Calculated properties

The point defect Mo_Zn in wurtzite zinc monoxide (net spin 1 μB at charge +3 and 2 μB at charge +2) was studied in HISS (remark: such values missed their lab check), where its vertical emission energy for recombination of a conduction band electron with the defect in charge state +3 equals 0.96 eV, its E_opt (vertical), electron photoionization to the conduction band from charge +2 equals 3.24 eV, its vertical emission energy for recombination of a valence band hole with the defect in charge state +2 equals 0.22 eV and its vertical photoionisation energy for hole release from charge state +3 equals 2.51 eV. The band of the symmetric C-H stretch of CH3 bonded to Si (the higher in wavenumber of 2 such; one mode per cell) at the reacting site after the step O-H* + O-SiMe2(NMe2)* → (O)2SiMe2* + HNMe2 (earlier: SiMe2(NMe2)2 binds at O-H and loses NMe2 as HNMe2) on amorphous InGaZnO4 surface carrying 6.9 × 10¹⁴ OH/cm² (1.2 nm² cell) was studied in PBEsol (remark: one small patch, and a learned potential made the glass; the product may have lower forms), where its mean length of the bonds involved in the stretch equals 1.103 angstrom. aqueous Si–O hydrolysis (cluster: SiF3-OSi(OH)F2, model for: SiO2, reagent: H2O, assisting species: H3PO4) (3 further explicit waters, etchant at 1 mol/L, associative path) was studied in ωB97M-V/SMD//B3LYP-D4 (remark: this method missed its lab check; no saddle was found, so a constrained structure stands in for it), where its TS1 electronic energy relative to the free reactants (Si-O bond forms) equals -37.3 kJ/mol. Within G0W0@ωB97X-D3(BJ)//ωB97X-D3(BJ), gaseous Nb(NtBu)H3 (name: (tert-butylimido)trihydridoniobium) (remark: not checked against measurements) is found to have an EB of occupied level 1 (numbered from the HOMO, degenerate levels grouped) of 10.0 eV, an EB of occupied level 2 (numbered from the HOMO, degenerate levels grouped) of 10.7 eV, an EB of occupied level 3 (numbered from the HOMO, degenerate levels grouped) of 11.4 eV, an EB of occupied level 4 (numbered from the HOMO, degenerate levels grouped) of 12.5 eV, an EB of occupied level 5 (numbered from the HOMO, degenerate levels grouped) of 12.7 eV and an EB of occupied level 6 (numbered from the HOMO, degenerate levels grouped) of 13.3 eV. the reaction SiH3N(CH3)2* → SiH2N(CH3)2* + H* on Si-terminated PtSi(011) (axes b < a < c) precovered with 3.8 CH2CHCH2 per nm² (1.58 nm² cell) was studied in r²SCAN+rVV10//rev-vdW-DF2 (remark: the same calculation in rev-vdW-DF2 missed its lab check on clean surfaces' barriers; any barrier to entering the layer is left out), where its ETS relative to the gas-phase reactant equals -0.18 eV. Within PBEsol on HSE06 geometries, the S_O-Sn_Si associate in alpha-quartz silicon(IV) oxide (charge +3, spin 1/2, about C1 symmetry, nucleus: O with 2 Si at 1.62 Å, 2.86 Å from the atom with the most spin) is found to have a ¹⁷O Fermi contact term of -15.7 MHz, an axial component of the ¹⁷O hyperfine tensor, (A∥ − A_iso)/2 of -4.13 MHz, a nuclear quadrupole coupling constant of ¹⁷O of -5.01 MHz and a Voronoi spin population of the atom of 0.030 electrons. Within ωB97M-V/C-PCM//B3LYP-D4, the Ge-Ge bond oxidation of GeH2(OH)-GeH3 (germanium cluster model) by H2O2 with NH3 in aqueous solution (3 further explicit waters, etchant at 1 mol/L, its parts already together, an alternative to the lowest path found, multistep oxidation) (remark: this method missed its lab check; ωB97M-V's barriers for Ge and SiGe are far above those from measured etch rates) is found to have a ΔG‡ at 25 °C (maximum rise in G from the reactants or any prior minimum) of 114.2 kJ/mol. Within DD-r²SCAN, interstitial H in cubic Y2O3 (space group Ia-3) (net spin 1 μB at charge 0 and 0 μB at charge -1, in a metastable form at charge 0) (remark: one charge is never the lowest (negative U); such barriers missed their lab check, and real ones can be far lower) is found to have a classical electron trapping barrier from configuration-coordinate potential energy curves, defect charge 0 before capture of 1.10 eV and an Eb (Marcus), electron capture, q = 0 of 1.30 eV.